DFT results

- amorphous Ta2O5 surface bearing 4.7 OH groups per nm², reaction [C2H5O]* + MoCl5 → Cl* + [C2H5O]MoCl4 at a full inhibitor layer of ethanol (bound by EtOH + OH* → C2H5O* + H2O; 4.7 per nm²), less one molecule per cell,, lateral cell area 1.27 nm², under 10 Pa of gas: transition-state theory on rev-vdW-DF2//r2SCAN+rVV10 (remark: not checked against measurements; from a constrained structure, not a true saddle; in the adsorbed product the ligand only bridges to the surface; one patch of a glass that a learned potential made; the slab has a lower form; the top may be a constrained point on the way into the layer; with estimated vibrations) common logarithm of the rate coefficient for the reverse process (per second) at 400 °C 6.3
- RuAl (space group No. 221), surface step running in the [011] direction on the (100) facet with aluminum termination, unreconstructed, one layer high, from the vicinal (3 -1 1) surface with terraces 6.3 Å wide, second lowest-energy edge termination in PBEsol at midway chemical potentials, whose least coordinated atom is Al with 4 neighbours, with 1 more Al atom per period than the crystal and its terraces would have, mean over the Ru atoms with 13 neighbours within 3.09 Å: GGA-PBEsol outward relaxation perpendicular to the vicinal surface relative to the bulk-terminated position 0.04 angstrom, mean bond strain with respect to the bulk crystal -0.3 %, occupied d-band center relative to the Fermi level -2.29 eV
- amorphous In-Zn-O with In:Zn = 1:1, O atom (bonded to 3 In and 1 Zn; 2.50 Å from the defect) at an O vacancy (charge +2; the missing O was bonded to 4 In; nearest metals In at 2.1 Å, In at 2.3 Å, In at 2.6 Å, In at 2.7 Å and Zn at 3.0 Å): LAK on r2SCAN geometries (remark: such values missed their lab check; a learned potential made the glass; includes a lasting rearrangement of the glass) C_Q(¹⁷O) 2.28 MHz
- the reaction SiHCl3* → SiHCl2* + Cl* on Si-terminated MnP-type RhSi(011) (axes b < a < c): RPBE//rev-vdW-DF2 (remark: not checked against measurements) ΔrE for separately adsorbed species -1.20 eV
- the gas-phase protolysis Ru(CH3)Cp(CO)2 + HI → RuCpI(CO)2 + CH4: ωB97M-V//ωB97X-D3(BJ) (remark: this method missed its lab check on activation energies) 298 K activation enthalpy for the singlet channel measured from the separated-reactant asymptote 67.0 kJ mol⁻¹
- gaseous RhH(OAc)2, name: bis(acetato)hydridorhodium: ωB97X-D3(BJ) Hirshfeld atomic charge of Rh 0.48 e, Hirshfeld charge of the lone H atom attached to the central Rh atom -0.01 e, Hirshfeld charge on each acetato ligand -0.23 e
- surface reaction CH3CH_ads → CH2CH_ads + H_ads on single-crystal Ru(10-11): rev-vdW-DF2 (remark: this method missed its lab check) activation energy from the adsorbed reactant 0.36 eV
- neutral Ne atom interacting with a neutral Ru atom in vacuum, lowest-lying state found, classical elastic scattering, repulsive part of the interaction, vs. relative kinetic energy: scalar-relativistic LDA (remark: not checked against measurements) σm at 100 eV 3.07 Å², σm at 300 eV 1.78 Å², σm at 1000 eV 0.911 Å², σm at 3000 eV 0.428 Å²